Calculated properties

We ran r2SCAN with semicore states on a Ga atom (bonded to 4 O at 1.89 Å) in amorphous multicomponent oxide with In, Ga and Zn cations in a mole ratio of 2:3:1 (quenched sample no. 1, free of defects) (remark: such values missed their lab check; a learned potential made the glass) and found that its NQCC C_Q for Ga-71 is -22.7 MHz.
We ran transition-state theory on rev-vdW-DF2//r2SCAN+rVV10 on the reaction O-H* + (O)2GaEt* → (O)3Ga* + C2H6 (later ligand exchange; following O-H* + GaEt3 → O-GaEt2* + C2H6 and then O-H* + O-GaEt2* → (O)2GaEt* + C2H6; the grafted Ga is bonded to two O of the surface) on amorphous SiO₂ with a surface OH concentration of 4.1 per nm² (1.45 nm² slab cell) (remark: r2SCAN+rVV10 missed its lab check on barriers; may be largely strain; one patch of a glass that a learned potential made) and found that its log10 of the rate constant in s⁻¹ at 100 °C is -11.0, its log10 of the rate constant in s⁻¹ at 200 °C is -6.1, its log10 of the rate constant in s⁻¹ at 300 °C is -2.8 and its log10 of the rate constant in s⁻¹ at 400 °C is -0.6.
When a 6-atom Pt cluster on bare θ-TaN(0001), ending in Ta (lowest heaped or upright form) is calculated with DFT-PBEsol, the shortest Pt-Pt distance in the cluster is 2.59 Å, the shortest distance to a surface Ta atom is 2.56 Å, the cluster charge by Bader (QTAIM) partitioning is -4.05 e, the net Hirshfeld spin moment of the cluster is 0.0 μB and the cluster–support adhesion energy, E_adh (gas-phase cluster fixed in the adsorbed geometry as reference, positive for binding) is 25.92 eV.
When the gas-phase dissociative electron attachment e⁻ + SiF3(OCH2CF3) → SiF3 + OCH2CF3⁻ is calculated with PBE0-D3(BJ)//ωB97X-D3(BJ) (remark: not checked against measurements), the thermodynamic threshold energy at 0 K is 2.75 eV.
When an isolated neutral Ge–In atom pair (stationary In atom bombarded by Ge at the stated lab energy, classical treatment, repulsive wall only, lowest state found) is calculated with scalar-relativistic r2SCAN (remark: not checked against measurements; the basis may hold a barely bound electron too tightly), the nuclear stopping cross section per target atom at a projectile energy of 4898 eV is 1970 eV Å².
When Σ3 (55-4)/(-1-18)[1-10] asymmetric tilt grain boundary in fcc Al is calculated with RPBE (remark: not checked against measurements), the work of separation into two free surfaces is 1.32 J/m2.
We ran transition-state theory on rev-vdW-DF2//r2SCAN+rVV10 on the reaction [C2H5O]* + Hf(MeCp)2Me(OMe) → Me* + [C2H5O]Hf(MeCp)2(OMe) (Hf(MeCp)2Me(OMe) = methoxo(methyl)bis(methylcyclopentadienyl)hafnium) at a full inhibitor layer of ethanol (bound by EtOH → C2H5O* + ½ H2; 5.7 per nm²), less one molecule per cell, on clean Ru(0001) surface (A = 1.57 nm², P = 10 Pa) (remark: not checked against measurements; an unconfirmed saddle; with estimated vibrations) and found that its log10 of the surface reaction rate constant relative to the adsorbed state, k in s⁻¹, T = 250 °C is -3.2.
We ran r2SCAN-D4//PBE0-D3(BJ) on the gas-phase reaction Al(OEt)3 + NH3 → Al(NH2)(OEt)2 + EtOH (remark: not checked against measurements) and found that its reaction enthalpy at 298 K is 45.6 kJ/mol.
We ran RPBE//rev-vdW-DF2 on O3 adsorbed on Rh(111) precovered with 1.3 acac per nm² (1.57 nm² cell, acac: acetylacetonate) (remark: the same calculation in rev-vdW-DF2 missed its lab check on clean surfaces; an adsorbed state may be short-lived; only a state on top of the layer, and a chemisorbed one may have been missed; it may split as it lands) and found that its E_ads (negative if bound) is -0.24 eV.
We ran harmonic transition-state theory on r2SCAN+rVV10//rev-vdW-DF2 on the reaction CHCHO* → C2H2* + O* on Mo(111) (remark: the same calculation in rev-vdW-DF2 missed its lab check on barriers) and found that its lg(k_fwd/s⁻¹) at 200 °C is 6.3, its lg(k_fwd/s⁻¹) at 300 °C is 7.4, its lg(k_fwd/s⁻¹) at 400 °C is 8.2 and its 300 °C reverse rate constant per site at unit coverages, log10(k/s⁻¹) is -5.0.
We ran ωB97M-V//ωB97X-D3(BJ) on gaseous OsS (name: osmium monosulfide) and found that its anion relaxation energy (E_relaxed − E_neutral geometry) is -0.01 eV.
When the conversion of an adsorbed C5 ring to adsorbed CCCCC on Ir(111) (ring-C5: a ring of bare carbon atoms) is calculated with rev-vdW-DF2, the transition-state C–C bond length for the bond being broken is 2.06 Å, the modulus of the imaginary harmonic frequency of the transition structure on a rigid slab is 305 cm^-1, the net Bader charge of the adsorbate at the transition state is -1.03 e and the ΔE_ZPE‡ for the forward reaction is -0.04 eV.
When zinc-blende Ge₀.₅Si₀.₅ (modeled as an ordered crystal) is calculated with HSE06 (partly with r2SCAN force constants) + 3- and 4-phonon and isotope scattering (remark: not checked against measurements; the real, disordered material conducts heat much less well), the average scattering rate τ⁻¹ of 0.5 THz phonons at room temperature is 0.78 ns⁻¹, the average scattering rate τ⁻¹ of 1 THz phonons at room temperature is 1.8 ns⁻¹, the average scattering rate τ⁻¹ of 1.5 THz phonons at room temperature is 2.8 ns⁻¹, the average scattering rate τ⁻¹ of 2 THz phonons at room temperature is 3.7 ns⁻¹, the average scattering rate τ⁻¹ of 3 THz phonons at room temperature is 22 ns⁻¹ and the average scattering rate τ⁻¹ of 4 THz phonons at room temperature is 30 ns⁻¹.
We ran scalar-relativistic r2SCAN on an isolated neutral Pd–Bi atom pair (lowest electronic state identified) and found that its splitting between the two lowest-energy electron configurations found (R = 0.6 Å) is 0.20 eV, its splitting between the two lowest-energy electron configurations found (R = 0.7 Å) is 0.63 eV, its splitting between the two lowest-energy electron configurations found (R = 0.9 Å) is 0.03 eV, its splitting between the two lowest-energy electron configurations found (R = 1.1 Å) is 0.35 eV, its splitting between the two lowest-energy electron configurations found (R = 1.2 Å) is 0.82 eV and its splitting between the two lowest-energy electron configurations found (R = 1.3 Å) is 0.39 eV.
When a 4-layer stack of WSe2 in AbA CaC BcB CbC stacking (sites lettered from the bottom, anions in capitals) is calculated with r2SCAN+rVV10 (remark: not checked against measurements), the VBM at Γ relative to the vacuum level above is -5.048 eV, the layer-resolved VBM weight (layer 1, numbered bottom to top) is 18 %, the layer-resolved VBM weight (layer 2, numbered bottom to top) is 48 %, the layer-resolved VBM weight (layer 3, numbered bottom to top) is 29 %, the layer-resolved VBM weight (layer 4, numbered bottom to top) is 5 % and the conduction band minimum at 0.53 of the way along Γ–K relative to the top vacuum level is -3.783 eV.
When a pair made of a substitutional boron atom and a substitutional zinc atom in diamond cubic silicon (charge 0, spin 1/2, about Cs symmetry, nucleus: Si with 3 Si at 2.32 to 2.36 Å and 1 Zn at 2.42 Å, with the most spin, mean of 2 alike) is calculated with DD-PBE0 on HSE06 geometries (remark: the ground state is unsure; probably depends on the cell's size; the isotropic part lacks core polarization), the isotropic hyperfine constant a(²⁹Si) is -39.8 MHz and the anisotropic ²⁹Si hyperfine constant b (A∥ = a + 2b) is -17.8 MHz.
When the gas-phase ion-pair formation e⁻ + TiEtCl3 → TiEtCl2⁺ + Cl⁻ + e⁻ is calculated with CCSD(T)//ωB97X-D3(BJ) (remark: not checked against measurements; some of this molecule's thresholds have a large triples correction), the thermodynamic threshold energy at 0 K is 8.35 eV.
We ran ωB97X-D3(BJ) on gaseous GaMe2(CH2Ph)⁻ (doublet, anion of: (benzyl)dimethylgallium) and found that its shortest Ga–C bond length (central atom to ligand) is 2.030 Å, its maximum centre-to-ligand Ga–C distance is 2.080 Å, its min ∠C-Ga-C is 109 degrees and its ∠(C–Ga–C)_max is 111 degrees.
We ran HSE06 on r2SCAN geometries on an H atom (no metal; nearest O at 2.62 and 2.70 Å; H at 0.746 Å) at an O vacancy holding two H (charge +1; as H2; the missing O was bonded to 3 Ga; nearest metals Ga at 1.7 Å, Ga at 2.6 Å, Ga at 2.8 Å, Ga at 2.9 Å and Ga at 3.4 Å) in amorphous Ga-Zn oxide (Ga:Zn = 5:1) (remark: a learned potential made the glass; this form is never the stable one in HSE06) and found that its l = 0 component of the spin population in the atom's PAW augmentation sphere is 0.003 electrons.
When the reaction Ru(tmm)(CO)3 → Ru(tmm)(CO)2* + CO* (Ru(tmm)(CO)3 = tricarbonyl(trimethylenemethane)ruthenium) at a full inhibitor layer of aniline (bound by aniline → C6H6N* + H*; 4.5 per nm²), less one molecule per cell, on clean C54-TiSi₂(001) (A = 1.57 nm², P = 10 Pa) is calculated with transition-state theory on rev-vdW-DF2//r2SCAN+rVV10 (remark: not checked against measurements; a spectator ligand has slipped on or left its metal; from a constrained structure, not a true saddle; other bonds change too; the inhibitors move aside, over an unknown barrier; the slab has a lower form; the top may be a constrained point on the way into the layer; with estimated vibrations), the Arrhenius activation energy of the reaction from the adsorbed state at 250 °C is 1.33 eV, the log10 of the surface reaction rate constant relative to the adsorbed state, k in s⁻¹, T = 250 °C is -1.4, the log10(k_−1/s⁻¹) for the reverse step at 250 °C is 10.2 and the log10 of the site-normalised forward rate (s⁻¹) at 250 °C, reverse step neglected is -10.4.
We ran LAK on r2SCAN geometries on an O atom (bonded to 3 Ga at 1.84 to 1.95 Å) (the higher in coupling of 2 such) in non-crystalline In-Ga oxide of metal composition In:Ga = 1:5 (quenched sample no. 2, free of defects) (remark: such values missed their lab check; a learned potential made the glass) and found that its electric quadrupole coupling constant C_Q of the O-17 nucleus is 4.67 MHz.
We ran DFT-r2SCAN on an additional F atom in a-W₂N (averaged over the simulated samples) (remark: not checked against measurements; the glass itself settled at a site, which makes this unsure; a most stable site has a host atom moved to another place, and a lower one may have been missed; a cell of the glass isn't fully settled; leaves out a cell with no converged saddle; a learned potential made the glass) and found that its zero-point correction to the activation energy of diffusion is 0.00 eV.
When one extra H2O molecule (intact or dissociated into two OH groups) in amorphous In-Ga-Zn-O (In:Ga:Zn = 4:1:1) (charge 0, as two hydroxyls, with O bonded to Ga at 2.04 Å, In at 2.34 Å, In at 2.38 Å, and O bonded to In at 2.21 Å, In at 2.24 Å, In at 2.28 Å) is calculated with DFT-r2SCAN (remark: a learned potential made the glass), the highest local vibrational mode frequency of the defect (harmonic, frozen host) is 3647 cm^-1 and the average net Bader charge on that O is -1.29 e.
When Hf₀.₅Zr₀.₅O₂ (Pca2₁) (one Hf₁₆Zr₁₆O₆₄ quasi-random supercell as a single-domain (101) film, equibiaxial strain of -2%, Voigt axes set with 1 on the long axis and 3 on the polarization vector counted from the fluorite structure) is calculated with r2SCAN+rVV10 (remark: not checked against measurements), the piezoelectric constant e33 is -1.83 C/m2, the piezoelectric constant e31 is -1.45 C/m2, the piezoelectric constant e32 is -2.01 C/m2, the piezoelectric constant e15 is -0.24 C/m2 and the piezoelectric constant e24 is 0.66 C/m2.
We ran DFT-HSE06 on a near-interfacial silicon vacancy in a SiO₂/Si₀.₇₅Ge₀.₂₅ heterostructure ((110) orientation, Si₀.₇₅Ge₀.₂₅ strained in plane to match silicon) (z = 4.5 Å into Si₀.₇₅Ge₀.₂₅, with z = 0 at interface 2, site surrounded by 1 Ge and 3 Si nearest neighbours) (remark: one site in one model; a broken-symmetry spin state) and found that its net spin magnetic moment in charge state 0 is 0.00 μB, its min. Si-Ge distance across vacancy (charge state 0) is 2.75 Å and its largest Hirshfeld-projected spin on any one atom, an Si atom, charge state 0 is -0.53 μB.
When the gas-phase abstraction Si(CH3)3(N(CH3)2) + H → Si(CH3)3(N(CH2)(CH3)) + H2 is calculated with r2SCAN-D4//ωB97X-D3(BJ), the enthalpy of reaction at 298 K is -68.2 kJ/mol.
When gaseous WCl4I is calculated with ωB97M-V//ωB97X-D3(BJ), the ground-state spin multiplicity (2S+1) is 2.
When gas-phase RuF₂(NH₂) fragmenting into RuF(NH₂) and atomic fluorine is calculated with B2GP-PLYP-D3(BJ)//ωB97X-D3(BJ) (remark: not checked against measurements; a ground state's spin is unsure), the energy required to break the bond at T = 0 K is 3.92 eV.
We ran r2SCAN on HSE06 geometries on a gallium-for-aluminum substitution in α-alumina in R-3c, rhombohedral (charge -1, spin 1/2, about C3 symmetry, nucleus: O with 3 Al at 1.81 to 1.92 Å, 2.26 Å from the atom with the most spin, mean of 3 alike) (remark: this charge is never the stable one; in a test radical the isotropic part was over 25% off the all-electron value) and found that its isotropic hyperfine parameter a for ¹⁷O is -53.7 MHz and its ¹⁷O dipolar hyperfine coupling T (A∥ = a_iso + 2T) is -5.27 MHz.
When the reaction H* + H* → H2(g) (recombinative desorption) at the two atoms of one dimer (Si-H and Si-H) on otherwise clean (2×1)-Si(001) with a lone Sb atom right below the active site (2.36 nm² slab cell) is calculated with r2SCAN+rVV10 (remark: not checked against measurements), the ΔE_rxn (separated products) is 2.13 eV, the reaction energy to the adsorbed products, before desorption is 2.07 eV and the energy of desorption of the gaseous product is 0.06 eV.
We ran r2SCAN + Boltzmann transport with a constant mean free path on orthorhombic GaNi₂Y₂ in Immm, orthorhombic (structure optimized with r2SCAN, axes chosen so that c > b > a) (remark: this method missed its lab check; so anisotropic that a polycrystal's value can lie far from the mean) and found that its 295 K Hall concentration (unsigned, from the mean Hall coefficient) is 2.25 ×10²² cm⁻³ and its Hall-effect mobility at 295 K per nm of carrier mean free path is 1.90 cm² V⁻¹ s⁻¹.
We ran ωB97X-D3(BJ) on the reactant complex of the gas-phase ligand exchange Ni(CH2CHCH2)Cp + Al(CH3)3 → Ni(CH2CHCH2)(CH3) + Al(CH3)2Cp (total electron spin 0) and found that its Al–C distance (bond formed in the reaction) is 2.93 Å and its Mayer bond order of the Al–C bond formed in the reaction is 0.19.